Computed values

At the the RPA on formation and cohesion (on r2SCAN's orbitals) level, Mg2InPN4 in Pmn21, orthorhombic shows an atomisation energy per atom within the random phase approximation (RPA) of 4.24 eV atom⁻¹.
At the the RPA on formation and cohesion (on r2SCAN's orbitals) level, Tl3Bi in P63/mmc, hexagonal shows an atomisation energy per atom within the random phase approximation (RPA) of 2.33 eV atom⁻¹ and a formation energy E_f at the RPA level of -0.03 eV atom⁻¹.
At the the RPA on formation and cohesion (on r2SCAN's orbitals) level, langasite-type barium niobium gallium silicate shows an atomisation energy per atom within the random phase approximation (RPA) of 5.67 eV atom⁻¹ and a formation energy E_f at the RPA level of -2.90 eV atom⁻¹.
According to the RPA on formation and cohesion (on r2SCAN's orbitals), As2TeSe2 in C2/m, monoclinic has an atomisation energy per atom within the random phase approximation (RPA) of 2.60 eV atom⁻¹.
At the the RPA on formation and cohesion (on r2SCAN's orbitals) level, Ga3AlN4 in Pm shows an atomisation energy per atom within the random phase approximation (RPA) of 4.69 eV atom⁻¹ and a formation energy E_f at the RPA level of -0.88 eV atom⁻¹.
At the the RPA on formation and cohesion (on r2SCAN's orbitals) level, Sc5AsSe4 in Immm, orthorhombic shows an atomisation energy per atom within the random phase approximation (RPA) of 4.92 eV atom⁻¹.
According to the RPA on formation and cohesion (on r2SCAN's orbitals), Zr5Bi in R32, rhombohedral has an atomisation energy per atom within the random phase approximation (RPA) of 5.51 eV atom⁻¹.
At the the RPA on formation and cohesion (on r2SCAN's orbitals) level, NaSi2N3 in Cmc21, orthorhombic shows an atomisation energy per atom within the random phase approximation (RPA) of 5.19 eV atom⁻¹ and a formation energy E_f at the RPA level of -1.151 eV atom⁻¹.
According to the RPA on formation and cohesion (on r2SCAN's orbitals), Bi2Po3 in R-3m, rhombohedral has an atomisation energy per atom within the random phase approximation (RPA) of 2.55 eV atom⁻¹ and a formation energy E_f at the RPA level of -0.191 eV atom⁻¹.
At the the RPA on formation and cohesion (on r2SCAN's orbitals) level, strontium oxyorthosilicate in I4/mcm, tetragonal shows an atomisation energy per atom within the random phase approximation (RPA) of 5.63 eV atom⁻¹ and a formation energy E_f at the RPA level of -3.26 eV atom⁻¹.
According to the RPA on formation and cohesion (on r2SCAN's orbitals), double perovskite strontium yttrium niobate has an atomisation energy per atom within the random phase approximation (RPA) of 6.27 eV atom⁻¹ and a formation energy E_f at the RPA level of -3.37 eV atom⁻¹.
At the the RPA on formation and cohesion (on r2SCAN's orbitals) level, ilmenite cadmium metatitanate in R-3, rhombohedral shows an atomisation energy per atom within the random phase approximation (RPA) of 5.07 eV atom⁻¹.